Computed values

compound & symmetry & system & theory & remark & interaction energy of the pair (negative for attraction) [eV] \\
\hline
Sr₂NiPt₅Ga₈ & Imma & well-separated dopants & PET-MAD-S 1.6 (machine-learned potential) & - & -0.030 \\
Ge₈Ru₂AsP₇ & P1 & well-separated dopants & HSE06 & doubtful: the reference from which the result counts may be unsound & 0.005 \\
Be₁₃AsTe₁₂ & P1 & closely spaced impurity pair & r²SCAN+D3(BJ) & doubtful & 0.065 \\
Pd₄Al₇Co & Fd3̄m & well-separated dopants & GGA-PBEsol & doubtful & 0.189 \\
W₂Ni₅Pt & Fmmm & closely spaced impurity pair & r²SCAN+SOC & doubtful: it includes the strain energy of another functional's geometry & 0.294 \\
Sc₄Al₄SO₁₁ & P1 & intermediate pair & r²SCAN & - & -0.695 \\
Al₂₅Te₂P₂₇ & Cm & closely spaced impurity pair & r²SCAN & doubtful & -0.954 \\
ScTa₅Nb₁₀C₈ & Pm & closely spaced impurity pair & GGA-PBEsol & doubtful & 0.064 \\
In₇NiSe₈ & Cm & intermediate pair & rVV10 & doubtful: the cells may differ in a second way, such as a distortion that only some of them made, so their differences needn't come from the stated change & -0.539 \\
ZnAg5Nb2S8 & C222 & far pair & r²SCAN+D3(BJ)-ATM & doubtful: it includes the strain energy of another functional's geometry & 0.025 \\
Mg6La3Zn3AsP8 & P321 & far pair & optB88-vdW & doubtful: it includes the strain energy of another functional's geometry & -0.004 \\
Zn4AuP7 & P1 & middle pair & GGA-PBEsol & doubtful: the reference from which the result counts may be unsound & -0.617 \\
Nb₂Pt₂S₇Br & Cm & well-separated dopants & MS-PBEl & doubtful: it includes the strain energy of another functional's geometry & 1.287 \\
Hf₂ZrTiAsS₇ & P1 & intermediate pair & rev-vdW-DF2 & doubtful: it includes the strain energy of another functional's geometry & -0.081 \\
Ga₄Al₄ON₇ & Cm & well-separated dopants & HSE06 & doubtful: it includes the strain energy of another functional's geometry & 0.166 \\
Zn₁₅CdS₁₀Te₆ & P3m1 & intermediate pair & Stillinger-Weber (force field) & - & -0.068 \\